First-principles data

## Zn4Cd2PtPdSc4 (Cm, #8)
GGA-PBEsol results
mean nearest-neighbour (NN) distance of platinum for a coordination number of 12: 2.873 angstrom
mean nearest-neighbour (NN) distance of palladium for a coordination number of 12: 2.865 angstrom

## IrPtRh4Co6 (P1)
r²SCAN results
mean nearest-neighbour (NN) distance of platinum for a coordination number of 12: 2.630 angstrom